| formula | symmetry | method | ΔE_f [eV per atom] |
|---|---|---|---|
| BiCrSe3 | Pnma | r²SCAN+rVV10 | -0.64 |
| Pa2OsSe | R-3m | DFT (r2SCAN) | -0.90 |
| CsLaAl4Si4 | P-3m1 | DFT (r2SCAN) | -0.27 |
| NaYBe4N4 | I4/mcm | r²SCAN+rVV10 | -1.24 |